Simulation summary

Compound; Symmetry; System; Functional; Remark; Result
hydroxylated α-Al2O3(0001) (15.3 bridging OH nm⁻²); -; reaction O-H* + Zr(MeCp)2Me(OMe) → O-Zr(MeCp)2(OMe)* + CH4 (first ligand exchange), slab area 1.37 nm² per cell; r2SCAN+rVV10; -; equilibrium length of the product's newly created Zr-O bond 2.08 Å
AlN; P63mc; interstitial C at the threading mixed (a+c) dislocation, Burgers vector 1/3⟨11-23⟩, line along [0001], glide plane (1-100), lowest core structure found, one defect per 10.0 Å of line; DFT-r2SCAN; not checked against measurements; Fermi level above the bulk VBM at which the defect in the bulk changes between charge states -1 and -2 3.68 eV